Compound	Symmetry	Theory	Remark	Result
NbNi3Se4	P-43m	r²SCAN	-	net magnetization 0.4 μB per atom
SrRu3O9	P21/m	r²SCAN	-	mean net atomic charge of Sr from Bader analysis 1.66 e; mean net atomic charge of Ru from Bader analysis 2.20 e; mean net atomic charge of O from Bader analysis -0.92 e
CsNaVTe3	Cmcm	r2SCAN+rVV10	-	NN V–Te separation 2.48 Å; NN Na–Te separation 3.00 Å; NN Cs–Te separation 3.81 Å
Sr2CoPN	P2_1/m	r²SCAN	-	calculated Eg 0.8 eV
LiAgRuCl6	P-31c	r²SCAN	-	CBM effective mass 7.00 m_e
Cs2CuI8	P-1	HSE06	-	largest unsigned sphere-projected magnetic moment among copper sites 0.37 μ_B
MnGa2AsO8	Cmmm	r2SCAN+U	metallic, and in good metals electrons carry most of the heat	bulk-to-shear modulus ratio 1.84; longitudinal wave velocity 7.98 km s⁻¹; S-wave velocity VS 4.48 km s⁻¹; mean sound velocity vm 4.98 km s⁻¹; Debye temp. 697 K; minimum phonon thermal conductivity 2.1 W/mK
ordered Cs0.75K0.25Se	Immm	r2SCAN+rVV10	-	electron density-of-states effective mass 1.7 m_e; conduction band effective density of states Nc at 300 K 5.4e+19 cm^-3; splitting between the lowest and second-lowest conduction bands 0.34 eV; effective mass of a hole (m*h) 2.8 m_e; valence-band density-of-states effective mass 3.7 m_e; effective valence band density of states (300 K) 1.8e+20 cm^-3
Ca2ZnO3	Immm	r2SCAN shifted to the HSE06 gap	-	refractive index n along [100] at λ = 589 nm 1.97; refractive index n along [010] at λ = 589 nm 1.96; refractive index n in the crystallographic c direction at λ = 589 nm 1.94
Ba2MgPoO6	Fm-3m	HSE06	-	calculated minimum direct band gap 2.02 eV; calculated E_gap with SO coupling 2.06 eV; calculated minimum direct band gap with spin-orbit coupling 2.06 eV
Zr5Co2Ga	I4/mcm	r²SCAN	-	calculated Eg 0.0 eV
CsPbSeF	R-3m	r2SCAN shifted to the HSE06 gap with spin–orbit coupling	-	calculated absorption edge offset above Eg 0.20 eV; direct optical absorption onset E_onset at 10 μm⁻¹ 1.82 eV; direct absorption coefficient at 589 nm 13 per μm; photovoltaic efficiency limit of a 0.5 μm film from direct optical transitions 23.4 %